{"compound": "α-cristobalite SiO2(101) with 4.9 Si-H per nm²", "system": "etch step (*O)3SiH + HF(g) → (*O)3SiF + H2(g) (HF replacing H), 1.63 nm² cell", "method": "transition-state theory on RPBE//r2SCAN+rVV10", "remark": "r2SCAN+rVV10 missed its lab check on barriers", "log10 of the reaction rate per free site in s⁻¹ from the gas phase at 1 Torr and 25 °C": -22.4, "log10 of the reaction rate per free site in s⁻¹ from the gas phase at 1 Torr and 250 °C": -11.5, "log10 of the reaction rate per free site in s⁻¹ from the gas phase at 1 Torr and 600 °C": -5.7}
{"compound": "Si(100)-2×1 with the dangling bond of every dimer atom saturated by one Cl", "system": "etch step (*Si)2(*SiCl)CCl + HCl(g) → (*Si)(*SiCl)CHCl + *SiCl (HCl breaking the C-Si back bond; C in place of the reacting Si atom), 1.18 nm² cell", "method": "transition-state theory on HSE06-D3(BJ)//r2SCAN+rVV10 with a ωB97M-V cluster correction", "remark": "r2SCAN+rVV10 missed its lab check on barriers; a higher saddle may lie on the way", "log10 of the reaction rate per free site in s⁻¹ from the gas phase at 1 Torr and 25 °C": -30.8, "log10 of the reaction rate per free site in s⁻¹ from the gas phase at 1 Torr and 250 °C": -16.4, "log10 of the reaction rate per free site in s⁻¹ from the gas phase at 1 Torr and 600 °C": -8.6, "log10 k (k in s⁻¹, reaction from the adsorbed state, 25 °C)": -24.6, "log10 k (k in s⁻¹, reaction from the adsorbed state, 250 °C)": -9.4}